First-principles data

- pristine β-Si3N4(0001), surface N atom (bonded to 3 Si, and to B of the adsorbate; 0.1 Å below the adsorbate-free surface's top heavy atom) beside intact adsorbed BCl3, coverage 0.67 per nm²: r2SCAN+rVV10 (remark: the surface is metastable, as it has a lower form; at best metastable, as a reacted form is lower) N-Si bond distance 1.84 angstrom, length of the N-B bond to the adsorbed species 1.51 angstrom